When tetragonal AgCuInGaTe<sub>4</sub> in I-4 (T = 300 K) is calculated with r2SCAN+rVV10, the grain-interior phonon thermal conductivity parallel to a at 100 nm grain size is 1.8 W m-1 K-1, the κ<sub>L</sub> along b in a single 100 nm grain is 1.8 W m-1 K-1 and the lattice thermal conductivity κ<sub>L</sub> of an individual 100 nm crystallite along the c axis is 1.6 W m-1 K-1.

We ran r²SCAN on monoclinic BaMo<sub>2</sub>O<sub>4</sub>(PO<sub>4</sub>)<sub>2</sub> in P2<sub>1</sub>/c (T = 600 K) and found that its grain-interior phonon thermal conductivity parallel to a at 100 nm grain size is 1.8 W m-1 K-1, its κ<sub>L</sub> along b in a single 100 nm grain is 0.99 W m-1 K-1 and its lattice thermal conductivity κ<sub>L</sub> of an individual 100 nm crystallite along the c axis is 1.0 W m-1 K-1.

We ran r2SCAN+U on double perovskite La<sub>2</sub>MnTiO<sub>6</sub> (T = 600 K) and found that its grain-interior phonon thermal conductivity parallel to a at 100 nm grain size is 1.8 W m-1 K-1, its κ<sub>L</sub> along b in a single 100 nm grain is 1.5 W m-1 K-1 and its lattice thermal conductivity κ<sub>L</sub> of an individual 100 nm crystallite along the c axis is 1.8 W m-1 K-1.

We ran r²SCAN on rhombohedral Sr<sub>2</sub>Pt<sub>3</sub>O<sub>8</sub> in R-3m (T = 300 K) and found that its grain-interior phonon thermal conductivity parallel to a at 100 nm grain size is 12 W m-1 K-1, its κ<sub>L</sub> along b in a single 100 nm grain is 12 W m-1 K-1 and its lattice thermal conductivity κ<sub>L</sub> of an individual 100 nm crystallite along the c axis is 6.0 W m-1 K-1.